Calculated properties

1. am-Al2O3 with a surface OH concentration of 7.2 per nm², C atom (in a molecule with no bond to the surface; bonded to 3 F and C) of intact adsorbed CF3COOH, surface coverage 0.90 nm⁻²: r2SCAN on r2SCAN+rVV10 geometries (remark: one small patch, and a learned potential made the glass; the surface is metastable, as it has a lower form; at best metastable, as a reacted form is lower) initial-state Bader charge of C (no core hole) 1.85 e, Bader charge of C with the core hole (hole charge included) 0.93 e, Bader electrons gained by the adsorbate upon core-hole creation (overestimates the charge transfer) 0.09
2. gaseous tetrakis(ethylmethylamido)zirconium (Zr(NEtMe)4), C atom (bonded to 3 H and C; one of 4 alike), isolated molecule: r2SCAN on r2SCAN+rVV10 geometries initial-state Bader charge of C (no core hole) 0.09 e, Bader charge of C with the core hole (hole charge included) -1.10 e
3. 4H-SiC (space group P63mc), B substituting for C adjacent to a C monovacancy, 4H polytype, charge +1, on the C site with 4 Si at 1.89 Å, atom: C with 4 Si at 1.84 to 1.93 Å, 3.1 Å from the defect: r²SCAN ground-state partial charge on carbon from Bader analysis -2.71 e, change in C Bader charge relative to the perfect crystal 0.02 e
4. β-Si3N4(0001) slab terminated by 6.0 NH2 and 6.0 NH per square nanometer of surface, C atom (in C5H15N2Si; bonded to 3 H and N; one of 4 alike) of the adsorbed product of the step N-H* + SiMe2(NMe2)2 → N-SiMe(NMe2)2* + CH4, surface coverage 0.67 nm⁻²: r2SCAN on r2SCAN+rVV10 geometries (remark: the product may have lower forms) initial-state Bader charge of C (no core hole) 0.39 e, Bader charge of C with the core hole (hole charge included) -0.76 e, Bader electrons gained by the adsorbate upon core-hole creation (overestimates the charge transfer) 0.09, highest minus lowest initial-state C 1s core-level shift (CLS) among like atoms 0.22 eV
5. (101) surface of α-cristobalite SiO2 bearing 2.4 trimethylsiloxy and 2.4 OH groups per square nanometer, C atom (in C4F6; bonded to 2 F and C) of reacted hexafluorobutadiene (turned into C5H3F6 (with CH3 from the slab, on Si)), surface coverage 0.61 nm⁻²: r2SCAN on r2SCAN+rVV10 geometries (remark: one of several forms of this termination; other products may be lower) initial-state Bader charge of C (no core hole) 1.07 e, Bader charge of C with the core hole (hole charge included) 0.27 e, Bader electrons gained by the adsorbate upon core-hole creation (overestimates the charge transfer) 0.21
6. Ir(111) (clean surface), C atom (bonded to 3 H and Al, and to Ir of the surface) of intact adsorbed AlMeCl2, surface coverage 0.98 nm⁻²: r2SCAN on r2SCAN+rVV10 geometries initial-state Bader charge of C (no core hole) -0.41 e, Bader charge of C with the core hole (hole charge included) -1.22 e, Bader electrons gained by the adsorbate upon core-hole creation (overestimates the charge transfer) 0.68
7. Si(100)-(2×1), with one Cl on each dimer atom, C atom (in C4H8O; bonded to 3 H and C) of reacted butanal (inserted into a surface Si-Si bond), coverage 0.85 per nm²: r2SCAN on r2SCAN+rVV10 geometries (remark: other products may be lower) initial-state Bader charge of C (no core hole) 0.00 e, Bader charge of C with the core hole (hole charge included) -1.09 e, Bader electrons gained by the adsorbate upon core-hole creation (overestimates the charge transfer) 0.12
8. Mo(110) (clean surface), C atom (bonded to H, 2 C and Ru; one of 4 alike) of intact adsorbed tricarbonyl(1,3-cyclohexadiene)ruthenium, surface coverage 0.89 nm⁻²: r2SCAN on r2SCAN+rVV10 geometries initial-state Bader charge of C (no core hole) -0.12 e, highest minus lowest initial-state C 1s core-level shift (CLS) among like atoms 0.45 eV
9. bare monoclinic-phase HfO2 (-111) substrate, C atom (in C5HF6O2; bonded to O and 2 C; one of 2 alike) of reacted hexafluoroacetylacetone (enol) (split into C5HF6O2 (on Hf) and H (on O)), surface coverage 0.76 nm⁻²: r2SCAN on r2SCAN+rVV10 geometries (remark: other products may be lower; less sure, as electrons probably drifted into a level that the hole pulls down) Bader charge of C with the core hole (hole charge included) -0.19 e, Bader electrons gained by the adsorbate upon core-hole creation (overestimates the charge transfer) 0.30
10. bare TiN(100), C atom (bonded to 3 H and Ga, and to Ti of the surface) of intact adsorbed GaMe3, coverage 0.86 per nm²: r2SCAN on r2SCAN+rVV10 geometries initial-state Bader charge of C (no core hole) -0.50 e
11. W(110) (clean surface), C atom (bonded to H and 2 C, and to W of the surface) of intact adsorbed acetylacetone (enol), surface coverage 0.88 nm⁻²: r2SCAN on r2SCAN+rVV10 geometries initial-state Bader charge of C (no core hole) -0.24 e, Bader charge of C with the core hole (hole charge included) -1.27 e, Bader electrons gained by the adsorbate upon core-hole creation (overestimates the charge transfer) 0.83
12. gaseous tetracarbonylnickel (Ni(CO)4), C atom (bonded to O and Ni; one of 4 alike), in the isolated-molecule limit: r2SCAN on r2SCAN+rVV10 geometries initial-state Bader charge of C (no core hole) 1.02 e, Bader charge of C with the core hole (hole charge included) 0.53 e
13. H_fcc/Ru(0001) at θ_H = 1, C atom (in C7H20NSi, which has no bond to the surface; bonded to 3 H and Si; C-Si 1.87 Å) of reacted SiMe3(NEt2) (turned into C7H20NSi (with H from the slab, with no bond to the surface)), surface coverage 0.99 nm⁻²: r2SCAN on r2SCAN+rVV10 geometries (remark: other products may be lower) initial-state Bader charge of C (no core hole) -0.76 e
14. clean (010) face of orthorhombic NiSi (Pnma, shortest axis b), C atom (in C5H5; bonded to H and 2 C, and to Si of the surface) of reacted MgCp2 (split into C5H5Mg (on Ni) and C5H5 (on Ni and Si)), surface coverage 0.89 nm⁻²: r2SCAN on r2SCAN+rVV10 geometries (remark: the thin slab distorts; the surface is metastable, as it has a lower form; other products may be lower) initial-state Bader charge of C (no core hole) -0.64 e, Bader charge of C with the core hole (hole charge included) -1.37 e, Bader electrons gained by the adsorbate upon core-hole creation (overestimates the charge transfer) 0.65
15. AlN(0001) with its top Al layer fully capped by NH2 and NH3 in a 3:1 ratio, C atom (in C2H3O2, which has no bond to the surface; bonded to 3 H and C) of reacted acetic acid (split into C2H3O2 (with no bond to the surface) and H (on N)), surface coverage 1.00 nm⁻²: r2SCAN on r2SCAN+rVV10 geometries (remark: the slab has an unscreened polarization field; other products may be lower) initial-state Bader charge of C (no core hole) 0.00 e, Bader charge of C with the core hole (hole charge included) -1.10 e, Bader electrons gained by the adsorbate upon core-hole creation (overestimates the charge transfer) 0.09
16. zinc-blende ZnS(110), with one H2S for each top Zn, a third of them split into SH and H, C atom (in C3H9Si; bonded to 3 H and Si; one of 3 alike) of the adsorbed product of the step S-H* + SiMe3(NMe2) → S-SiMe3* + HNMe2, surface coverage 0.82 nm⁻²: r2SCAN on r2SCAN+rVV10 geometries (remark: the surface is metastable, as it has a lower form; the product may have lower forms) initial-state Bader charge of C (no core hole) -0.74 e, Bader charge of C with the core hole (hole charge included) -1.42 e, Bader electrons gained by the adsorbate upon core-hole creation (overestimates the charge transfer) 0.13, highest minus lowest initial-state C 1s core-level shift (CLS) among like atoms 0.22 eV